{"compound": "RuO adsorbed on the Ru(0001) surface precovered with 3.9 × 10^14 O atoms/cm²", "system": "surface cell area 1.02 nm²", "method": "rev-vdW-DF2", "shortest Ru-Ru bond length at the adsorbate/surface interface [angstrom]": 2.46, "internal Ru-O bond length of the adsorbate [angstrom]": 1.69}